Computed values

Calculations on BAs (F-43m) with Ge on 1.56% of the As sites (5.7×10²⁰ cm⁻³) (periodic array of neutral dopants, at the undoped r2SCAN lattice, no spin-orbit coupling) with HSE06 on r2SCAN geometries (remark: this method missed its lab check) yield an optical (conductivity) effective mass of holes of 0.339 m_0 and a Drude plasma frequency of 1.52 eV.

Calculations on Zn-doped GaP (F-43m, 7.7×10²⁰ cm⁻³, 3.12% of Ga sites substituted) (neutral dopants on a regular lattice, r2SCAN cell of the dopant-free crystal, SOC off) with LAK on r2SCAN geometries (remark: the same calculation in HSE06 missed its lab check) yield an optical (conductivity) effective mass of holes of 0.494 m_0 and a Drude plasma frequency of 1.47 eV.

Calculations on Ga-substituted Si3Ge (P-4m2, 0.521% of Si atoms replaced, dopant density 1.9×10²⁰ cm⁻³) (ordered alloy host, neutral dopants in a periodic supercell, site with 2 Si and 2 Ge neighbors, lattice fixed at undoped r2SCAN values, C2v site, without spin-orbit coupling) with LAK on r2SCAN geometries (remark: the same calculation in HSE06 missed its lab check; another form is close in energy, and other methods may prefer it) yield an optical (conductivity) effective mass of holes of 0.338 m_0 and a Drude plasma frequency of 0.876 eV.

Calculations on ZnTe (F-43m) with Sb on 6.25% of the Te sites (1.1×10²¹ cm⁻³) (periodic array of neutral dopants, at the undoped r2SCAN+rVV10 lattice, no spin-orbit coupling) with TASK on r2SCAN geometries (remark: the same calculation in HSE06 missed its lab check; the mass is rough, as the band is strongly mixed) yield an optical (conductivity) effective mass of holes of 0.525 m_0 and a Drude plasma frequency of 1.71 eV.

With LAK on r2SCAN geometries, we obtain for SiGe (F-43m) with V on 3.12% of the Si sites (7.3×10²⁰ cm⁻³) (ordered alloy, periodic array of neutral dopants, at the undoped r2SCAN lattice, no spin-orbit coupling) (remark: the same calculation in HSE06 missed its lab check; the mass is rough, as the band is strongly mixed) an optical (conductivity) effective mass of holes of 0.483 m_0 and a Drude plasma frequency of 1.45 eV.